Calculated properties

## rhombohedral Zr<sub>2</sub>LaNaO<sub>6</sub> in R3, rhombohedral
HSE06 results
effective mass of electrons: 1.69 mₑ